DFT results

Compound; System; Theory; Remark; Piezoelectric constant e33 [C/m²]; Piezoelectric constant e31 [C/m²]; Piezoelectric constant e15 [C/m²]; Piezoelectric constant e31,f of a clamped film [C/m²]
wurtzite GaN with Zn on 2.08% of the cation sites and O on 2.08% of the anion sites; zero stress, single Ga47ZnN47O SQS, monodomain state; LDA; not checked against measurements; 0.82; -0.46; -0.32; -0.67